DFT results

Neutral interstitial boron (B_{i}) in LaHg2 [P6/mmm] (36 atoms/cell) was studied in PBEsol, where its electronic DOS in a window of about ±0.4 eV centered on the Fermi energy equals 0.667 states/eV per atom. PtCuAl4 [I422] was studied in RPBE, where its electronic DOS in a window of about ±0.4 eV centered on the Fermi energy equals 0.373 states/eV per atom. TaWS3Te [P3m1] was studied in rev-vdW-DF2, where its electronic DOS in a window of about ±0.4 eV centered on the Fermi energy equals 0.445 states/eV per atom. A substitutional fluorine impurity at the carbon site (F_{C}) (next to 3 Mo and 3 Ti) in TiMo3CN3 [P3m1] (F doping level: 25%) was studied in LDA, where its electronic DOS in a window of about ±0.4 eV centered on the Fermi energy equals 0.471 states/eV per atom.